DFT results

monoclinic In2GaAlSe6 [Cm]
functional: DFT (PBE)
d_avg (Se site to first-shell neighbours): 2.612 Å